{"formula": "CrIr", "sg": "Cmmm, #65", "xc": "DFT-r2SCAN", "maximum ρλ over the transport axes [×10⁻¹⁶ Ω m²]": 24.8}
{"formula": "GeNiZn", "sg": "I4/mmm, #139", "xc": "DFT-r2SCAN", "interband imaginary permittivity ε″ at 3 eV": 10, "interband imaginary permittivity ε″ at 5 eV": 9.7}